First-principles data

hexagonal La₂O₃ in P3̄m1
functional: MS2
orientation-averaged shear modulus G: 41.6 GPa
isotropic Young's modulus: 112 GPa
isotropic transverse contraction ratio: 0.348
c11: 213 GPa
c12: 128 GPa
c13: 85.5 GPa

AlTi4N3 in P63/mmc
functional: DFT-r2SCAN
c33: 394 GPa
c44: 170 GPa
c66: 165 GPa